formula & space group & case & theory & remark & net spin moment [μB/atom] \\
\hline
HfVS4 & - & sheet, +1% biaxial strain in its plane & RPBE & - & 0.17 \\
Co$_2$PtNi & Pmmm & - & PBEsol & - & 1.12 \\
MnCoVO4 & C2/m & - & PBE+U & - & 0.29 \\
Mn$_2$PdZn & P4/mmm & (001) in-plane biaxial strain of +1%, no out-of-plane cell relaxation & PBE & - & 0.00 \\
KCoVO$_4$ & Pnma & - & r²SCAN & - & 0.00 \\
V2Ga4O9 & Pbam & - & r²SCAN & - & 0.27 \\
Ba2CrReO6 & Fm-3m & - & PBE & doubtful & 0.10 \\
CoCu & P-6m2 & - & LDA & - & 0.71 \\